Simulation summary

Within r2SCAN+U, Cr2V2OF6 in Fd-3m is found to have a Cr atomic magnetic moment μ(Cr) of 3.40 Bohr magnetons, an O atomic magnetic moment μ(O) of -0.09 Bohr magnetons and a F atomic magnetic moment μ(F) of 0.02 Bohr magnetons.
Within r2SCAN+rVV10, Cs2IrCl2F4 in I4/mmm, No. 139 is found to have an Ir atomic magnetic moment μ(Ir) of 0.52 Bohr magnetons and a F atomic magnetic moment μ(F) of 0.06 Bohr magnetons.